Simulation summary

- CdHgSe4Sn (space group I-4, No. 82): PET-OMat-S (machine-learned potential) atomic volume 30 Å³/atom
- MgO6Zn5 (space group Cm, No. 8): rigid-ion Morse (force field) atomic volume 12 Å³/atom
- Hg4S2SeTe (space group P3m1, No. 156): Stillinger-Weber (force field) atomic volume 28 Å³/atom
- As7Ga3In4 (space group R3m, No. 160): PBEsol bulk elastic modulus 60 GPa